DFT (LDA) run on a bilayer of WSSe (S-W-Se from the bottom) on WSSe (Se-W-S from the bottom) in AbA AbA stacking, under a vertical pressure of 2 GPa, sites lettered from the bottom, anions in capitals (remark: not checked against measurements) finished: stacking energy (enthalpy) relative to AbA BcB = 147.28 meV per unit cell, interlayer gap Δz between the interfacial atomic planes = 3.377 Å